Calculated properties

Calculations on Cs2MgICl3 (#71) with DFT (r2SCAN) yield a formation enthalpy of -2.06 eV atom⁻¹.